α-In2Se3-type monolayer of In2S2Se (S-In-Se-In-S from the bottom), lowest of a structure search in a 3×1 supercell, clamped to the polar lattice, symmetry P1 | r²SCAN+rVV10 (remark: not checked against measurements; only roughly relaxed, and may have returned to the polar or another known form) | energy relative to the polar form -71.00 meV per 5-atom cell | magnitude of the electrostatic potential step across it 0.01 V | thickness between its outer atomic planes 6.18 Å
an α-In2Se3-type monolayer of Ga2SeTe2 (Se-Ga-Te-Ga-Te from the bottom), the polar form is the one with its fourfold metal below, in the reversed form with its fourfold metal above, on the polar form's lattice | LDA (remark: not checked against measurements; the gap closes away from the polar form, so it's sensitive to the k-mesh) | energy relative to the polar form 65.70 meV per 5-atom cell
α-In2Se3-structured GaInSeTe2 monolayer ordered Te-Ga-Se-In-Te from its bottom face, centred-middle-anion AbCaB stacking, both metals sixfold, relaxed cell, referenced to the polar form with its fourfold metal below | GGA-PBEsol (remark: not checked against measurements; the gap closes away from the polar form, so it's sensitive to the k-mesh) | energy relative to the polar form 466.36 meV per 5-atom cell
Ga2Se3 monolayer (α-In2Se3 prototype), at +1% biaxial strain, in a form with both metals fourfold, on the polar form's lattice | LDA (remark: not checked against measurements) | energy relative to the polar form 79.14 meV per 5-atom cell